Computed values

Sr2PdZn [R3m, no. 160]
functional: r2SCAN+SOC
remark: doubtful
avg. Fermi velocity vF: 4.733 10⁵ m/s

Co2ZnSi [Fm-3m]
functional: LDA
avg. Fermi velocity vF: 2.682 10⁵ m/s

Ca2PtAu [P4/mmm]
functional: LDA
avg. Fermi velocity vF: 6.713 10⁵ m/s

Ti2MoNi [P4/mmm, no. 123]
functional: optB88-vdW
remark: doubtful
avg. Fermi velocity vF: 2.771 10⁵ m/s

Ti3Te [Pm-3m]
functional: r2SCAN+SOC
remark: doubtful
avg. Fermi velocity vF: 2.511 10⁵ m/s

Sc2IrPt [P4/mmm, no. 123]
functional: r2SCAN+SOC
avg. Fermi velocity vF: 6.221 10⁵ m/s

L10 AuCu [P4/mmm]
functional: HSE06
remark: doubtful
avg. Fermi velocity vF: 13.53 10⁵ m/s

LaYNiCu [Amm2]
functional: TASK
remark: doubtful
avg. Fermi velocity vF: 3.458 10⁵ m/s

Sc2RuNi [P4/mmm]
functional: LDA
remark: doubtful
avg. Fermi velocity vF: 3.731 10⁵ m/s

AuSnBi [F-43m]
functional: vdW-DF3-opt2
avg. Fermi velocity vF: 7.704 10⁵ m/s

CrIr [Pmma]
functional: vdW-DF-cx
remark: doubtful
avg. Fermi velocity vF: 3.781 10⁵ m/s

Sc2RuCo [P4/mmm, no. 123]
functional: r²SCAN
remark: doubtful
avg. Fermi velocity vF: 5.113 10⁵ m/s

1T-TiSSe [P3m1]
functional: LDA
avg. Fermi velocity vF: 3.262 10⁵ m/s

Ti3Ga [Pm-3m, no. 221]
functional: HISS
remark: doubtful
avg. Fermi velocity vF: 3.526 10⁵ m/s

ScVFe2 [P4/mmm, no. 123]
functional: LDA
remark: doubtful
avg. Fermi velocity vF: 1.908 10⁵ m/s

L12 VPt3
functional: r²SCAN
remark: doubtful
avg. Fermi velocity vF: 2.953 10⁵ m/s